{"formula": "vacancy on an O site in a stack of amorphous HfO2 with TaN(001) electrodes on both sides", "case": "7.7 Å from the electrode's outer plane at interface 1, in the amorphous HfO2, at a site bonded to 4 Hf, 8.0×10¹³ per cm²", "xc": "LAK", "remark": "one site in one model; only metastable here", "defect charge state with EF aligned to the electrode Fermi level [e]": 0.00, "change in the electrode's Bader electron count caused by the defect": 0.00}
{"formula": "Al occupying one Hf lattice site in an orthorhombic-phase Hf0.5Zr0.5O2 stack with TiN(111) top and bottom electrodes and excess O at an areal density of 5.6 nm⁻²", "case": "7.8 Å from the electrode's outer plane at interface 1, in the orthorhombic Hf0.5Zr0.5O2, at a site bonded to 7 O, 6.3×10¹³ per cm²", "xc": "HSE06", "remark": "one site in one model; run without spin", "defect charge state with EF aligned to the electrode Fermi level [e]": -1, "change in the electrode's Bader electron count caused by the defect": -0.43, "shortest bond length of the Al atom, to O [Å]": 1.88, "qB(Al), the net Bader charge [e]": 2.59}
{"formula": "O vacancy (V_O) in an MIM stack of monoclinic HfO2(010) with TiN(001) electrodes, 3.7 more O atoms/nm²", "case": "9.6 Å from the electrode's outer plane at interface 2, in the monoclinic HfO2, at a site bonded to 4 Hf, 9.4×10¹³ per cm²", "xc": "HSE06", "remark": "one site in one model", "defect charge state with EF aligned to the electrode Fermi level [e]": 0.00, "change in the electrode's Bader electron count caused by the defect": 0.00, "shortest Hf···Hf distance across the vacancy site [Å]": 3.40}
{"formula": "F on O's site in a stack of orthorhombic Hf0.5Zr0.5O2 between W(001) electrodes with 6.0 more O per nm²", "case": "8.9 Å from the electrode's outer plane at interface 2, in the orthorhombic Hf0.5Zr0.5O2, at a site bonded to 2 Hf + 1 Zr, 7.5×10¹³ per cm²", "xc": "HSE06", "remark": "one site in one model", "defect charge state with EF aligned to the electrode Fermi level [e]": 1, "change in the electrode's Bader electron count caused by the defect": 0.39, "shortest bond length of the F atom, to Hf [Å]": 2.15, "qB(F), the net Bader charge [e]": -0.83}
{"formula": "Al on Hf's site in a stack of monoclinic HfO2(001) between Ti3AlC(001) electrodes", "case": "8.5 Å from the electrode's outer plane at interface 2, in the monoclinic HfO2, at a site bonded to 7 O, 7.5×10¹³ per cm²", "xc": "HSE06", "remark": "one site in one model; run without spin", "defect charge state with EF aligned to the electrode Fermi level [e]": -1, "change in the electrode's Bader electron count caused by the defect": -0.13, "shortest bond length of the Al atom, to O [Å]": 1.86, "qB(Al), the net Bader charge [e]": 2.59}
{"formula": "vacancy on an O site in a stack of (010)-oriented monoclinic HfO2 between Mo(110) electrodes, enriched by 5.6 O atoms per square nanometre", "case": "6.8 Å from the electrode's outer plane at interface 1, in the monoclinic HfO2, at a site bonded to 4 Hf, 9.4×10¹³ per cm²", "xc": "HSE06", "remark": "one site in one model", "defect charge state with EF aligned to the electrode Fermi level [e]": 0.00, "change in the electrode's Bader electron count caused by the defect": 0.00, "shortest Hf···Hf distance across the vacancy site [Å]": 3.37}
{"formula": "an O vacancy in a stack of amorphous Al2O3 between Mo(110) electrodes with 6.2 more O per nm²", "case": "5.9 Å from the electrode's outer plane at interface 2, in the amorphous Al2O3, at a site bonded to 3 Al, 8.9×10¹³ per cm²", "xc": "r2SCAN", "remark": "one site in one model", "defect charge state with EF aligned to the electrode Fermi level [e]": 0.00, "shortest Al···Al distance across the vacancy site [Å]": 2.62}
{"formula": "an O vacancy in a stack of amorphous Al2O3 between TaN(001) electrodes", "case": "5.2 Å from the electrode's outer plane at interface 1, in the amorphous Al2O3, at a site bonded to 3 Al, 8.0×10¹³ per cm²", "xc": "LAK", "remark": "one site in one model", "defect charge state with EF aligned to the electrode Fermi level [e]": 0.00, "change in the electrode's Bader electron count caused by the defect": 0.04}
{"formula": "N on O's site in a stack of monoclinic HfO2(010) between W(110) electrodes with 5.6 more O per nm²", "case": "9.0 Å from the electrode's outer plane at interface 1, in the monoclinic HfO2, at a site bonded to 3 Hf, 9.4×10¹³ per cm²", "xc": "LAK", "remark": "one site in one model; the defect moves or rebonds away from this site", "defect charge state with EF aligned to the electrode Fermi level [e]": -1, "change in the electrode's Bader electron count caused by the defect": -0.43, "qB(N), the net Bader charge [e]": -1.72}
{"formula": "Al_Zr substitution in the TiN(001)/amorphous ZrO2/TiN(001) sandwich containing 5.2 extra O per nm²", "case": "8.4 Å from the electrode's outer plane at interface 1, in the amorphous ZrO2, at a site bonded to 6 O, 8.6×10¹³ per cm²", "xc": "LAK", "remark": "one site in one model", "defect charge state with EF aligned to the electrode Fermi level [e]": -1, "change in the electrode's Bader electron count caused by the defect": -0.35, "qB(Al), the net Bader charge [e]": 2.58}
{"formula": "interstitial hydrogen in a stack of amorphous Al2O3 sandwiched between W(110) electrodes", "case": "8.7 Å from the electrode's outer plane at interface 1, in the amorphous Al2O3, 8.8×10¹³ per cm²", "xc": "r2SCAN", "remark": "one site in one model", "defect charge state with EF aligned to the electrode Fermi level [e]": -1, "shortest bond length of the H atom, to Al [Å]": 1.65}